formula, symmetry, method, bulk elastic modulus [GPa]
Ti2Ga5, P4/mbm, r2SCAN, 104